compound & case & theory & remark & reaction energy for uptake of the ligand [eV] \\
\hline
YF3(010) & reaction Y(NMe2)* + F* + Ga(NMe2)3(g) → Y(NMe2)2* + GaF(NMe2)2(g) at a top Y atom (originally bonded to 8 F), 1.66 nm² cell & HSE06-D3(BJ)//r2SCAN+rVV10 & not checked against measurements; a state may be metastable & 0.77 \\
amorphous HfO$_{2}$ with 6.7×10¹⁴ F atoms/cm² & reaction HfBr2* + F* + SiBr4(g) → HfBr3* + SiFBr3(g) at a top Hf atom (originally bonded to 5 F and 1 O), 1.19 nm² cell & rev-vdW-DF2//r2SCAN+rVV10 & not checked against measurements; a state may be metastable; one patch of a glass that a learned potential made; the surface is metastable, as it has a lower form & -0.20 \\
β-ZrF$_{4}$(100) bearing one additional ZrF$_{4}$ unit & reaction Zr(CH3)* + F* + CH4(g) → Zr(CH3)2* + HF(g) at the added Zr atom (originally bonded to 6 F), 1.54 nm² cell & rev-vdW-DF2//r2SCAN+rVV10 & not checked against measurements & 2.50 \\
clean (100) surface of MgO & reaction Mg* + Hacac(g) → Mg(acac)* + H* (on O) at a top Mg atom (originally bonded to 5 O), 1.41 nm² cell & r2SCAN+rVV10 & not checked against measurements & -1.45 \\
clean monoclinic HfO$_{2}$($\bar{1}$11) surface & reaction Hf(tfac)2* + Htfac(g) → Hf(tfac)3* + H* (on O) (tfac = trifluoroacetylacetonate) at a top Hf atom (originally bonded to 6 O), 1.31 nm² cell & ωB97M-V//r2SCAN+rVV10 & not checked against measurements; a state may be metastable; crowded by its periodic images; the last uptake includes an O atom's return to its site & -0.33 \\
fluorinated α-Al$_{2}$O$_{3}$ (0001) surface with an F coverage of 15.3 nm⁻² & reaction AlI* + F* + HI(g) → AlI2* + HF(g) at a top Al atom (originally bonded to 3 O and 3 F), 1.37 nm² cell & r2SCAN+rVV10 & not checked against measurements & 1.99 \\
clean monoclinic ZrO$_{2}$($\bar{1}$11) surface & reaction Zr* + CH3COOH(g) → Zr(CH3COO)* + H* (on O) at a top Zr atom (originally bonded to 6 O), 1.33 nm² cell & r2SCAN+rVV10 & not checked against measurements & -2.80 \\
amorphous HfF4 & reaction HfI* + F* + SiI4(g) → HfI2* + SiFI3(g) at a top Hf atom (originally bonded to 6 F), 1.39 nm² cell & HSE06-D3(BJ)//r2SCAN+rVV10 & not checked against measurements; one site of one small amorphous model & -0.13 \\
InF$_{3}$(01$\bar{1}$2) & reaction In* + F* + Sn(acac)2(g) → In(acac)* + SnF(acac)(g) at a top In atom (originally bonded to 6 F), 1.17 nm² cell & ωB97M-V//r2SCAN+rVV10 & not checked against measurements & -0.63 \\
LiF(100) & reaction Li* + NH3(g) → Li(NH3)* at a top Li atom (originally bonded to 5 F), 1.18 nm² cell & rev-vdW-DF2//r2SCAN+rVV10 & not checked against measurements & -0.32 \\
amorphous form of AlF$_{3}$ & reaction Al(NMe2)* + F* + Ga(NMe2)3(g) → Al(NMe2)2* + GaF(NMe2)2(g) at a top Al atom (originally bonded to 5 F), 1.39 nm² cell & HSE06-D3(BJ)//r2SCAN+rVV10 & not checked against measurements; one site of one small amorphous model & -0.08 \\
LaF3(0001) & reaction La* + pyridine(g) → La(py)* (py = pyridine) at a top La atom (originally bonded to 9 F), 1.33 nm² cell & HSE06-D3(BJ)//r2SCAN+rVV10 & not checked against measurements & -0.98 \\
NiCl$_{2}$(10$\bar{1}$4) with a single NiCl$_{2}$ unit added & reaction Ni* + NH3(g) → Ni(NH3)* at the added Ni atom (originally bonded to 4 Cl), 1.44 nm² cell & RPBE//r2SCAN+rVV10 & not checked against measurements; its electronic state is in doubt & -0.97 \\
fluorinated bixbyite Y2O3(111), with 3.1 F per nm² & reaction YCl* + F* + SiCl4(g) → YCl2* + SiFCl3(g) at a top Y atom (originally bonded to 3 O and 3 F), 1.94 nm² cell & rev-vdW-DF2//r2SCAN+rVV10 & not checked against measurements; a state may be metastable & -0.38 \\
fluorinated bixbyite In2O3(111), with 3.4 F per nm² & reaction In(CH3)* + F* + CH4(g) → In(CH3)2* + HF(g) at a top In atom (originally bonded to 3 O and 3 F), 1.78 nm² cell & rev-vdW-DF2//r2SCAN+rVV10 & not checked against measurements; a state may be metastable & 2.79 \\
amorphous form of GaF$_{3}$ & reaction Ga(CH3)2* + F* + Al(CH3)3(g) → Ga(CH3)3* + AlF(CH3)2(g) at a top Ga atom (originally bonded to 5 F), 1.39 nm² cell & HSE06-D3(BJ)//r2SCAN+rVV10 & not checked against measurements; a state may be metastable; one site of one small amorphous model & -0.59 \\
amorphous SiO$_{2}$ with 1.4 free OH groups per square nanometre & reaction Si* + Hacac(g) → Si(acac)* + H* (on O) at a top Si atom (originally bonded to 4 O), 1.45 nm² cell & rev-vdW-DF2//r2SCAN+rVV10 & not checked against measurements; one patch of a glass that a learned potential made; the site is in a strained three-membered ring; the surface is metastable, as it has a lower form & -1.27 \\
ScF$_{3}$(100) (5-fold-coordinated site) & reaction Sc* + F* + Al(CH3)3(g) → Sc(CH3)* + AlF(CH3)2(g) at a top Sc atom (originally bonded to 5 F), 1.62 nm² cell & ωB97M-V//r2SCAN+rVV10 & not checked against measurements; a state may be metastable & 0.73 \\
MgCl$_{2}$(10$\bar{1}$4) & reaction Mg* + Cl* + HCOOH(g) → Mg(HCOO)* + HCl(g) at a top Mg atom (originally bonded to 5 Cl), 1.56 nm² cell & HSE06-D3(BJ)//r2SCAN+rVV10 & not checked against measurements & -0.07 \\
(100) facet of δ-ZnCl$_{2}$ & reaction Zn(acac)* + Cl* + Hacac(g) → Zn(acac)2* + HCl(g) at a top Zn atom (originally bonded to 4 Cl), 1.82 nm² cell & rev-vdW-DF2//r2SCAN+rVV10 & not checked against measurements & 0.71 \\
amorphous form of AlOF & reaction Al(NH3)* + NH3(g) → Al(NH3)2* at a top Al atom (originally bonded to 4 F and 2 O), in a rebuilt form of the surface, 1.39 nm² cell & rev-vdW-DF2//r2SCAN+rVV10 & not checked against measurements; a state may be metastable; one site of one small amorphous model & -0.10 \\
fluorinated wurtzite ZnO(10-10), with 11.9 F per nm² & reaction Zn(NMe2)* + F* + Ga(NMe2)3(g) → Zn(NMe2)2* + GaF(NMe2)2(g) at a top Zn atom (originally bonded to 4 F and 1 O), 1.34 nm² cell & r2SCAN+rVV10 & not checked against measurements; the last uptake includes an O atom's return to its site; the surface is metastable, as it has a lower form & -0.27 \\
(100) surface of β-ZrF$_{4}$ & reaction Zr* + F* + Hdmae(g) → Zr(dmae)* + HF(g) (dmae = 2-dimethylaminoethoxide) at a top Zr atom (originally bonded to 6 F), 1.54 nm² cell & ωB97M-V//r2SCAN+rVV10 & not checked against measurements & -1.16 \\
ZnF$_{2}$(110) & reaction Zn* + F* + Hhfac(g) → Zn(hfac)* + HF(g) at a top Zn atom (originally bonded to 5 F), 1.65 nm² cell & HSE06-D3(BJ)//r2SCAN+rVV10 & not checked against measurements & -0.39 \\
CoCl$_{2}$(10$\bar{1}$4) & reaction Co(THF)* + THF(g) → Co(THF)2* at a top Co atom (originally bonded to 5 Cl), 1.49 nm² cell & r2SCAN+rVV10 & not checked against measurements & -0.40 \\
SnF$_{4}$(001) & reaction Sn* + F* + HI(g) → SnI* + HF(g) at a top Sn atom (originally bonded to 6 F), 1.65 nm² cell & RPBE//r2SCAN+rVV10 & not checked against measurements & -0.47 \\
AlN(0001), with three F for every four top Al atoms & reaction Al* + F* + Hacac(g) → Al(acac)* + HF(g) at a top Al atom (originally bonded to 3 N and 3 F), 1.33 nm² cell & rev-vdW-DF2//r2SCAN+rVV10 & not checked against measurements; the polar slab has an unscreened field & -1.87 \\
adsorbate-free anatase TiO$_{2}$(101) & reaction Ti(acac)3* + Hacac(g) → Ti(acac)4* + H* (on O) at a top Ti atom (originally bonded to 5 O), 1.55 nm² cell & r2SCAN+rVV10 & not checked against measurements; a state may be metastable; crowded by its periodic images & -1.00 \\
surface-fluorinated β-Ga$_{2}$O$_{3}$(010), 11.6 F nm⁻² & reaction Ga* + F* + iPrOH(g) → Ga(OiPr)* + HF(g) at a top Ga atom (originally bonded to 3 F and 2 O), 1.37 nm² cell & r2SCAN+rVV10 & not checked against measurements; the surface is metastable, as it has a lower form & -0.50 \\